First-principles data

We ran DFT (r2SCAN) on the (10-12) surface of BaBe3O4 in P-62c, hexagonal and found that its E_surf is 1.25 J m-2.

When the (111) surface of alpha-zirconium tungstate is calculated with DFT (r2SCAN), the E_surf is 0.61 J m-2.

When the (20-21) surface of Mo2PtN in P63/mmc is calculated with DFT (r2SCAN), the E_surf is 2.18 J m-2.

When the (10-10) surface of hexagonal InNi3 (spin-paired calculation) is calculated with r2SCAN+rVV10, the E_surf is 1.74 J m-2.

When the (111) surface of AgF2NbO2 in Cmmm, orthorhombic is calculated with DFT (r2SCAN) (remark: perhaps lowered by a distortion), the E_surf is 0.41 J m-2.

When the (102) surface of BBe2LiO4 in I-4, tetragonal is calculated with DFT (r2SCAN), the E_surf is 1.12 J m-2.

When the (061) surface of CoPt in Cmcm is calculated with DFT (r2SCAN), the E_surf is 1.96 J m-2.

When the (102) surface of Mo3TcV4 in Pmmm, orthorhombic is calculated with DFT (r2SCAN), the E_surf is 2.87 J m-2.